Computed values

r2SCAN with half a core hole run on amorphous InGaZnO4, O atom (neighbours Ga at 1.87 Å (which has 4 O), In at 2.16 Å (5 O), Zn at 2.26 Å (5 O), In at 2.34 Å (5 O); 2.39 Å from the defect) at an O vacancy (charge +2; the missing O was bonded to 3 In and 1 Zn; nearest metals Zn at 1.7 Å, In at 2.2 Å, In at 2.3 Å, Ga at 3.1 Å and Ga at 3.3 Å) (remark: such values missed their lab check; a learned potential made the glass; includes a lasting rearrangement of the glass) finished: shift in the O K-edge absorption threshold with respect to the same atom without the defect = -0.88 eV, O K-edge XAS centroid shift vs. the same atom in the defect-free structure = -0.73 eV